DFT results

r2SCAN+rVV10 run on isolated slab of 10 cation layers cleaved from bulk rutile TiO2 (P42/mnm) along the (001) plane, 2×2 surface unit cell, area 84 Å², HF adsorbed on both sides, 4 on each (remark: not checked against measurements) finished: surface stress component parallel to the 9.17 Å lattice vector (positive = tensile) = -1.22 N/m, surface stress ⊥ 9.17 Å cell edge (+ tensile, − compressive) = -0.89 N/m, unsigned shear surface stress along the cell's 9.17 Å side = 0.04 N/m